Simulation summary

At the PBEsol on rescaled r2SCAN geometries level, Cl migration by the interstitial mechanism in Ti2N (P42/mnm) (at rest Cl takes a site of N and pushes that atom out) (remark: not checked against measurements; the lowest interstitial has a host atom off its site, which may take a high barrier to reach; in the undisturbed crystal it would dissolve less, bind to vacancies more strongly and perhaps move faster; reaching this path from the most stable site may cost more) shows an E_m along [001] (no ZPE) of 0.35 eV and a diffusion barrier along [001] with r2SCAN zero-point correction of 0.33 eV.